DFT results

Q: What does r2SCAN meta-GGA give for RbSc₃Ti₂N₆ (space group P3̄m1)?
A: The area fraction of the dominant facet family in the Wulff shape is 55 %, the Wulff shape elongation is 1, the sphericity of the Wulff shape is 0.74 and the formation energy E_f of 5 nm NPs is -1.655 eV per atom.

Task: estimate the r2SCAN meta-GGA result for Ir2AgP2Cl (space group I4/mmm) (face: (0 0 1)).
Answer: area fraction of the dominant facet family in the Wulff shape 69 %, Wulff shape elongation 1, formation energy E_f of 5 nm NPs -0.441 eV per atom and area fraction of {001} facets in the Wulff shape 69 %